Calculated properties

Crystal; Case; Method; Remark; C_Q(⁶⁷Zn) [MHz]; η (EFG)
amorphous In-Ga-Zn oxide (In:Ga:Zn = 1:1:4); "Zn atom (bonded to 5 O; 3.61 Å from the defect) at an O vacancy (charge 0; the missing O was bonded to 1 In, 1 Ga and 1 Zn; nearest metals Ga at 1.4 Å, In at 1.8 Å, Zn at 2.5 Å, In at 3.5 Å and In at 3.5 Å)"; r2SCAN; "such values missed their lab check; a learned potential made the glass"; 7.0; 0.36
InGaZnO4 (amorphous, low density, 4.75 g/cm³); "Zn atom (bonded to 4 O; 3.54 Å from the defect) at interstitial H (charge -1; as a hydroxyl; nearest metals Zn at 2.4 Å, In at 2.6 Å, In at 2.6 Å, In at 2.9 Å and Zn at 3.2 Å)"; r2SCAN; "such values missed their lab check; a learned potential made the glass; it may ionize in a larger cell; metals trap two of the electrons, and in HSE06 such forms are almost never as stable as charge +1"; -21.0; 0.76